Calculated properties

Within DFT (r2SCAN), La2Pd3SnGe4 (No. 115) is found to have a bare intraband plasma frequency ħω_p of 3.90 eV, a lowest unscreened intraband plasma energy over electric-field directions of 1.82 eV, an energy of the lowest-lying plasmon of 13.42 eV, an αs (opaque sample) of 43 %, a daylight transmission at 10 nm thickness of 24 % and an energy width ΔE of the hyperbolic window of 0.00 eV.

Within r2SCAN+rVV10 shifted to the HSE06 gap, WMoTe2Se2 (P3m1) is found to have a calculated absorption threshold measured from the band-gap energy of 0.86 eV, an E_onset (direct absorption, α = 10/μm) of 1.65 eV, a 589 nm absorption coefficient due to k-conserving transitions of 27 per μm and an ideal PCE at 0.5 μm absorber thickness (direct transitions only) of 10.2 %.

Within r2SCAN shifted to the HSE06 gap, Zr3SnO8 (No. 121) is found to have a refractive index in the long-wavelength limit of 2.13, an electronic dielectric constant of 4.52, a refractive index at 589 nm of 2.17, an optical birefringence (λ → ∞) of 0.084, a birefringence value (Δn) at λ = 589 nm of 0.091 and a νd of 38.

Within r2SCAN+rVV10, CsKLiBi (R3m) is found to have a calculated smallest direct gap of 0.36 eV and a calculated Eg (with SOC) of 0.00 eV.

Within DFT (r2SCAN), Sr2Rh4InSn3 (No. 115) is found to have a formation energy per atom of -0.7 eV per atom.

Pd8SiAs2 (No. 12) was studied in DFT (r2SCAN), where its energy width ΔE of the hyperbolic window equals 0.00 eV and its ⟨ε2^inter⟩ (800–2500 nm) equals 32.

Within r2SCAN+rVV10, PuS2I2 (No. 12) is found to have a conduction-band mass along the layers of 28 m0, a density-of-states mass of conduction electrons of 14 m0, a conduction band effective density of states Nc at room temperature of 1.4e+21 cm⁻³, an energy difference from the first conduction band to the next with the same spin of 0.00 eV, a hole eff. mass of 6.6 m0 and an effective hole mass in the layer plane of 11 m0.

Sc2Ni3Ru (R-3m) was studied in DFT (r2SCAN), where its bare intraband plasma frequency ħω_p equals 3.68 eV, its lowest unscreened intraband plasma energy over electric-field directions equals 3.56 eV, its energy of the lowest-lying plasmon equals 9.74 eV, its −Re(ε)/Im(ε) at a wavelength of 633 nm equals 0.37, its αs (opaque sample) equals 34 % and its daylight transmission at 10 nm thickness equals 19 %.